First-principles data

| Formula | Space group | Method | Enthalpy of formation [eV per atom] |
|---|---|---|---|
| C6H4BrClO | P21/c | r2SCAN+rVV10 | -0.2 |
| orthorhombic ZrRhIrCu | No. 47 | r2SCAN | -0.6 |
| monoclinic C12H9ClN2O4S | No. 9 | r2SCAN+rVV10 | -0.2 |
| orthorhombic SrTeSe3 | No. 62 | r2SCAN+rVV10 | -0.9 |
| NiCr2V3(PO4)6 | P1 | r2SCAN+U | -2.4 |
| Zr4Os2C | Fd-3m | r2SCAN | -0.6 |
| HgCrPoO6 | C2/c | r2SCAN | -1.1 |
| triclinic C16H21NOTi | No. 2 | r2SCAN+rVV10 | -0.1 |
| orthorhombic Rb2TiBr5 | No. 47 | r2SCAN+U+rVV10 | -1.7 |
| hexagonal Ta2FeAl3 | No. 194 | r2SCAN | -0.4 |
| orthorhombic YFeGe3 | No. 63 | r2SCAN | -0.3 |
| Ca2MnPd3Sb4 | P-4m2 | r2SCAN | -0.7 |
| orthorhombic Pr2ZrSe5 | No. 62 | r2SCAN | -2.0 |
| monoclinic Mo2Mn4Zn3C3 | No. 15 | r2SCAN | -0.1 |
| MgNbRhZn | F-43m | r2SCAN | -0.3 |
| tetragonal Tl4Mg3Cl10 | No. 139 | r2SCAN+rVV10 | -1.8 |
| monoclinic CuZnSe2 | No. 8 | r2SCAN | -0.5 |
| monoclinic C6H2KN3O7 | No. 11 | r2SCAN+rVV10 | -0.4 |
| triclinic BaTi6O12 | No. 2 | r2SCAN+U | -3.3 |
| Ca5V3O12 | Pnma | r2SCAN+U | -3.0 |
| orthorhombic Zr6MoCo5 | No. 65 | r2SCAN | -0.2 |
| triclinic MoNi8Ir2 | No. 2 | r2SCAN | 0.0 |
| C2H8Li2N10O3 | P-1 | r2SCAN+rVV10 | -0.5 |
| rhombohedral BaSrAsBr | No. 160 | r2SCAN+rVV10 | -1.9 |